1. cubic boron nitride, copper substitutional on boron, charge 0, spin 1, about C2v symmetry, nucleus: B with 4 N at 1.54 to 1.57 Å, 2.59 Å from the atom with the most spin, mean of 2 alike: r²SCAN on HSE06 geometries (remark: in a test radical the isotropic part was over 25% off the all-electron value) isotropic component of the boron-11 hyperfine interaction -5.41 MHz, dipolar hyperfine coupling T of ¹¹B (A∥ = a_iso + 2T) 1.08 MHz